Computed values

## EBCHDRu/HCOOH thermal ALD process for Ru on Ru(0001), doses: 10 Pa for 2 s then 100 Pa for 10 s, with 5 s purges, PhEt: ethylbenzene, chd: 1,3-cyclohexadiene
a mean-field microkinetic model on optB88-vdW//rev-vdW-DF2 (worse than guessing on published processes) results
remark: this model missed its lab check; the model has no sink for the precursor's carbon, so any that stays limits growth; no growth of Ru, with solid C favoured; that may be false, as this functional puts deposition too far uphill; a gap in growth may be false, as a full layer can jam in the model
net areal density of Ru atoms added per cycle at 300 °C: 0.00 atoms/nm²